We ran optB88-vdW//r2SCAN+rVV10 on the reaction O-H* + MoCl5 → O-MoCl4* + HCl on aminated monoclinic HfO₂(001) surface with 3.8 NH₂ and 3.8 OH groups per nm² (all in bridging sites) (slab cell with a surface area of 1.06 nm²) (remark: r2SCAN+rVV10 missed its lab check on barriers; the slab has a lower form) and found that its apparent barrier (transition state vs. separated reactants) is -1.22 eV and its largest barrier from a minimum on the path itself is 0.87 eV. We ran optB88-vdW//r2SCAN+rVV10 on the reaction Ru(tmm)(CO)3 → Ru(tmm)(CO)2* + CO* (Ru(tmm)(CO)3 = tricarbonyl(trimethylenemethane)ruthenium) at a full inhibitor layer of butanethiol (bound by BuSH → C4H9S* + ½ H2; 5.9 per nm²) on bare copper(100) (slab cell with a surface area of 1.01 nm²) (remark: not checked against measurements; a higher saddle may lie on the way; a surface atom is drawn up, over an unknown barrier; an unconfirmed saddle) and found that its apparent barrier (transition state vs. separated reactants) is 2.31 eV, its E_TS − E_IS, with the adsorbed state as initial state (IS) is 2.79 eV and its shift of the transition-state energy by the inhibitor, inhibited less uninhibited surface, each at its best site is 2.78 eV. We ran RPBE//r2SCAN+rVV10 on the reaction C4H10O3P* + H2 → BuPO3H2 + H* at a full inhibitor layer of butylphosphonic acid (bound by BuPO3H2 → PC4H10O3* + ½ H2; 5.9 per nm²) on bare molybdenum(110) (slab cell with a surface area of 1.54 nm²) (remark: r2SCAN+rVV10 missed its lab check on layers' densities and losses; a higher saddle may lie on the way; a lower path may exist; other bonds change too) and found that its apparent barrier (transition state vs. separated reactants) is 1.56 eV and its largest barrier from a minimum on the path itself is 1.27 eV. We ran optB88-vdW//r2SCAN+rVV10 on the reaction [C4H10Si]H* + HfCl4 → [C4H10Si]HfCl3* + HCl at a full inhibitor layer of butylsilane (bound by SiH3(nBu) → SiC4H11* + ½ H2; 4.7 per nm²), less one molecule per cell, on bare tungsten(110) (slab cell with a surface area of 1.48 nm²) (remark: not checked against measurements; the reference layer relaxed to a lower form; the top may be a constrained point on the way into the layer) and found that its apparent barrier (transition state vs. separated reactants) is -0.28 eV. When the reaction Ru(tmm)(CO)3 → C7H5O3Ru* + H* (by C-H scission; Ru(tmm)(CO)3 = tricarbonyl(trimethylenemethane)ruthenium) at a full inhibitor layer of CF3C2H4SH (bound by CF3C2H4SH → C3H4SF3* + ½ H2; 5.7 per nm²) on bare ruthenium(0001) (slab cell with a surface area of 1.57 nm²) is calculated with r2SCAN+rVV10 (remark: not checked against measurements; a surface atom is drawn up, over an unknown barrier; from a constrained structure, not a true saddle), the apparent barrier (transition state vs. separated reactants) is 7.04 eV, the E_TS − E_IS, with the adsorbed state as initial state (IS) is 7.35 eV and the shift of the transition-state energy by the inhibitor, inhibited less uninhibited surface, each at its best site is 10.67 eV. When the reaction O-H* + Ru(EtCp)2 → O-Ru(EtCp)* + EtCpH (Ru(EtCp)2 = bis(ethylcyclopentadienyl)ruthenium) at a full inhibitor layer of (dimethylamino)dimethyl(3,3,3-trifluoropropyl)silane (bound by SiMe2(C2H4CF3)(NMe2) + H* → SiC5H10F3* + C2H7N; 2.1 per nm²), less one molecule per cell, on amorphous SiO2 with 4.1 OH per nm² (1.45 nm² cell) is calculated with ωB97M-V//r2SCAN+rVV10 (remark: not checked against measurements; from a constrained structure, not a true saddle; one patch of a glass that a learned potential made; the slab has a lower form), the apparent barrier (transition state vs. separated reactants) is 1.59 eV and the E_TS − E_IS, with the adsorbed state as initial state (IS) is 2.87 eV. When the reaction Mo(CO)6 → Mo(CO)5* + CO at a full inhibitor layer of octylphosphonic acid (bound by OctPO3H2 + NH2* → PC8H18O3* + NH3; 4.3 per nm²) on a-Si₃N₄ with 4.3 NH₂/nm² and 4.3 NH/nm² (slab cell with a surface area of 1.16 nm²) is calculated with HSE06-D3(BJ)//r2SCAN+rVV10 (remark: not checked against measurements; from a constrained structure, not a true saddle; its edge-sharing tetrahedra may be unusually reactive; one patch of a glass that a learned potential made; other bonds change too; the slab has a lower form), the apparent barrier (transition state vs. separated reactants) is 8.32 eV, the E_TS − E_IS, with the adsorbed state as initial state (IS) is 8.84 eV and the shift of the transition-state energy by the inhibitor, inhibited less uninhibited surface, each at its best site is 7.83 eV. When the reaction [C2H5S2]* + Ru(EtCp)2 → EtCp* + [C2H5S2]Ru(EtCp)* (Ru(EtCp)2 = bis(ethylcyclopentadienyl)ruthenium) at a full inhibitor layer of 1,2-ethanedithiol (bound by ethanedithiol → C2H5S2* + ½ H2; 3.4 per nm²), less one molecule per cell, on clean TiN(100) (slab cell with a surface area of 1.78 nm²) is calculated with optB88-vdW//r2SCAN+rVV10 (remark: not checked against measurements; an unconfirmed saddle; other bonds change too; the reference layer relaxed to a lower form), the apparent barrier (transition state vs. separated reactants) is 0.84 eV and the E_TS − E_IS, with the adsorbed state as initial state (IS) is 2.23 eV.